DFT results

hafnium disulphide (HfS2) [P6_3/mmc] by DFT (PBE) (remark: doubtful: it includes the strain energy of another functional's geometry) → total energy relative to the octahedrally coordinated 1T polytype 229.8 meV atom⁻¹
tin(IV) selenide (SnSe2) [P6_3/mmc] by MACE-MPA-0 (machine-learned potential) (remark: doubtful: it includes the strain energy of another functional's geometry) → total energy relative to the octahedrally coordinated 1T polytype 223.9 meV atom⁻¹
ZrTe2 [Pa-3] by PBE+D3(BJ) → total energy relative to the octahedrally coordinated 1T polytype 296.7 meV atom⁻¹
hafnium diselenide (HfSe2) [P6_3/mmc] by rev-vdW-DF2 → total energy relative to the octahedrally coordinated 1T polytype 188.0 meV atom⁻¹